{"formula": "TaRhCoZn", "sg": "F-43m", "case": "(110) surface, 8.5 Å film", "xc": "PBEsol", "mean nearest-neighbour distance [angstrom]": 2.491, "vertical distance between the film's topmost and bottommost nuclei [angstrom]": 6.823, "shortest interatomic distance d_min [angstrom]": 2.435}